First-principles data

Crystal; Case; Theory; Remark; Result
SiH₄ adsorbed on the Ru(0001) surface precovered with 5.9 × 10^14 Cl atoms/cm²; 1.02 nm² cell; RPBE//rev-vdW-DF2; "the same calculation in rev-vdW-DF2 missed its lab check on clean surfaces; a pose with a barely broken bond is lower; an adsorbed state may be short-lived; only a state on top of the layer, and a chemisorbed one may have been missed; it may split as it lands"; Ead (negative = bound) 0.14 eV
hydrogen-terminated silicon (100)-(2×1) with singly capped dimer atoms, modified by adding 5.1 × 10¹⁴ cm⁻² of HCl; recoil ejection of SiH3 from the surface, kick along the outward normal to the group SiH3 as a whole, which has 1 Si-Si bond to the surface and whose Si lies 2.39 Å below the highest atom, 1.18 nm² cell at 0 K, one trajectory after a recoil of 4.047 eV; r²SCAN molecular dynamics; -; "peak restoring force F_max on SiH₃ 2.28 eV/Å; SiH₃ height relative to its initial position at maximum force 0.77 Å; angle of departure from the surface normal as the recoiling SiH₃ comes clear 24 degrees; lateral kinetic energy of SiH₃ as it clears the surface 0.05 eV; internal (rotational + vibrational) kinetic energy of the ejected SiH₃ as it comes clear 0.06 eV; lattice kinetic energy as the departing SiH₃ clears the slab 0.51 eV"